DFT results

Al2GaInP4 [Cm, No. 8] | r2SCAN | shortest distance from In to its first shell of neighbours 2.508 Å | longest distance from In to its first shell of neighbours 2.544 Å
CsTlIn2I4 [P2/m] | r2SCAN | shortest distance from In to its first shell of neighbours 3.471 Å | longest distance from In to its first shell of neighbours 3.598 Å